glassy Al$_{40}$O$_{60}$ (at.%), $\mathrm{C_{Al}}$ / HSE06 hybrid DFT (remark: this method failed its lab check; a learned potential made the glass) / CTL standard deviation across sites, (+1/0), relative to E$_{VBM}$: 0.50 eV / CTL standard deviation across sites, (0/-1), relative to E$_{VBM}$: 0.84 eV / CTL standard deviation across sites, (+1/-1), relative to E$_{VBM}$: 0.62 eV
glassy Zr$_{18.18}$Al$_{18.18}$O$_{63.64}$ (at.%), $\mathrm{O_{i}}$ / HSE06 hybrid DFT (remark: this method failed its lab check; a learned potential made the glass) / CTL standard deviation across sites, (+1/0), relative to E$_{VBM}$: 0.26 eV / CTL standard deviation across sites, (0/-1), relative to E$_{VBM}$: 0.23 eV / CTL standard deviation across sites, (-1/-2), relative to E$_{VBM}$: 0.28 eV / CTL standard deviation across sites, (0/-2), relative to E$_{VBM}$: 0.23 eV
amorphous TiO2, W on Ti's site / HSE06 hybrid DFT (remark: this method failed its lab check; a learned potential made the glass; the carrier often lies away from the defect) / CTL standard deviation across sites, (0/-1), relative to E$_{VBM}$: 0.17 eV / CTL standard deviation across sites, (+1/-1), relative to E$_{VBM}$: 0.09 eV
glassy Ge$_{33.33}$O$_{66.67}$ (at.%), $\mathrm{Co_{Ge}}$ / HSE06 hybrid DFT (remark: this method failed its lab check; a learned potential made the glass) / CTL standard deviation across sites, (+1/0), relative to E$_{VBM}$: 0.46 eV / CTL standard deviation across sites, (0/-1), relative to E$_{VBM}$: 0.15 eV / CTL standard deviation across sites, (-1/-2), relative to E$_{VBM}$: 0.41 eV
glassy Sr$_{20}$Ti$_{20}$O$_{60}$ (at.%), $\mathrm{H_{O}}$ / HSE06 hybrid DFT (remark: this method failed its lab check; a learned potential made the glass; the carrier often lies away from the defect) / CTL standard deviation across sites, (0/-1), relative to E$_{VBM}$: 0.22 eV / CTL standard deviation across sites, (+1/-1), relative to E$_{VBM}$: 0.11 eV
amorphous ZnSnO3, interstitial Cl / HSE06 hybrid DFT (remark: this method failed its lab check; a learned potential made the glass) / CTL standard deviation across sites, (+1/0), relative to E$_{VBM}$: 0.32 eV / CTL standard deviation across sites, (0/-1), relative to E$_{VBM}$: 0.23 eV / CTL standard deviation across sites, (+1/-1), relative to E$_{VBM}$: 0.23 eV
glassy Al$_{25}$Hf$_{12.5}$O$_{62.5}$ (at.%), $\mathrm{Be_{Al}}$ / HSE06 hybrid DFT (remark: this method failed its lab check; a learned potential made the glass) / CTL standard deviation across sites, (0/-1), relative to E$_{VBM}$: 0.31 eV
amorphous Ge2As3Se5, electrons trapped by the film itself / HSE06 hybrid DFT (remark: this method missed its lab check; a learned potential made the glass) / CTL standard deviation across sites, (0/-1), relative to E$_{VBM}$: 0.15 eV / CTL standard deviation across sites, (-1/-2), relative to E$_{VBM}$: 0.14 eV / CTL standard deviation across sites, (0/-2), relative to E$_{VBM}$: 0.14 eV
amorphous Ta2O5, O vacancy / HSE06 hybrid DFT (remark: this method failed its lab check; a learned potential made the glass) / CTL standard deviation across sites, (0/-2), relative to E$_{VBM}$: 0.12 eV
glassy In$_{40}$O$_{60}$ (at.%), $\mathrm{C_{O}}$ / HSE06 hybrid DFT (remark: this method failed its lab check; a learned potential made the glass; often metastable) / CTL standard deviation across sites, (-1/-2), relative to E$_{VBM}$: 0.31 eV
amorphous TeO2, As on Te's site / HSE06 hybrid DFT (remark: this method failed its lab check; a learned potential made the glass) / CTL standard deviation across sites, (+1/0), relative to E$_{VBM}$: 0.40 eV / CTL standard deviation across sites, (0/-1), relative to E$_{VBM}$: 0.29 eV / CTL standard deviation across sites, (+1/-1), relative to E$_{VBM}$: 0.32 eV
glassy Ga$_{40}$O$_{60}$ (at.%), $\mathrm{Ca_{Ga}}$ / HSE06 hybrid DFT (remark: this method failed its lab check; a learned potential made the glass) / CTL standard deviation across sites, (0/-1), relative to E$_{VBM}$: 0.31 eV